Calculated properties

At the DFT (r2SCAN) level, the (100) surface of SiGeN2O (P21) (4.8 Å film) shows a surface energy of 1.8 J/m².
According to DFT (LDA), GaInSb2 (#31) has a formation energy of -0.1 eV per atom.
At the DFT (PBE) level, the point defect As_Te (6-fold site) in a sheet of Sb2Te3 (under -2% of biaxial strain in its plane, 3.7% As) shows a work function of 4.9 eV.
When ZnS (F-43m) is measured, the band gap is 3.6 eV (β, 0 K). At the PBE+U level, zinc-blende ZnS (#216) shows a calculated band gap of 2.1 eV.
At the DFT (PBEsol) level, the (110) surface plane of NiCoMn2 (#123) (6.1 Å film) shows a mean distance to the nearest neighbour of 2.397 Å, a distance between the film's outermost nuclei of 4.084 Å and a shortest distance between two atoms of 2.318 Å.
At the DFT (r2SCAN) level, the (100) surface plane of CoMgO2 (#31) (4.9 Å film) (remark: not the ground state) shows a largest spin moment on one atom of 2.440 μB.
At the DFT (LDA) level, Ti4C3N (Pm-3m) shows a volume of 9 Å³ per atom.
According to DFT (PBEsol), the (100) surface plane of NiPtMo (#44) (5.4 Å film) has a work function of 4.9 eV.